Within r²SCAN + T-matrix and Boltzmann transport, Cu on Zn's site in wurtzite ZnO (P63mc) (charge +1, 2 unpaired electrons, no free-carrier scattering, 1e20 defects/cm³) (remark: this method missed its lab check on dopants that give free carriers; leaves out scattering by the defect's spin or reorientation; the change in the bonds probably reaches beyond the atoms calculated; sensitive to a small gap between the defect's levels) is found to have an average phonon-defect scattering rate at 1.5 THz due to the mass difference only of 0.00079 ns⁻¹, an average phonon-defect scattering rate at 2 THz due to the mass difference only of 0.0029 ns⁻¹, an average phonon-defect scattering rate at 3 THz due to the mass difference only of 0.042 ns⁻¹ and an average phonon-defect scattering rate at 4 THz due to the mass difference only of 0.064 ns⁻¹. Within PBEsol (partly with r²SCAN force constants) + T-matrix and Boltzmann transport, Re on Ga's site in wurtzite GaN (P63mc) (charge +2, 2 unpaired electrons, no free-carrier scattering, 1e20 defects/cm³) (remark: the same calculation in r2SCAN missed its lab check on dopants that give free carriers; leaves out scattering by the defect's spin or reorientation; from a small supercell, whose images affect the defect strongly) is found to have an average phonon-defect scattering rate at 1 THz due to the mass difference only of 0.16 ns⁻¹, an average phonon-defect scattering rate at 1.5 THz due to the mass difference only of 1.0 ns⁻¹, an average phonon-defect scattering rate at 2 THz due to the mass difference only of 4.6 ns⁻¹, an average phonon-defect scattering rate at 3 THz due to the mass difference only of 95 ns⁻¹, an average phonon-defect scattering rate at 4 THz due to the mass difference only of 63 ns⁻¹ and an average phonon-defect scattering rate at 6 THz due to the mass difference only of 31 ns⁻¹.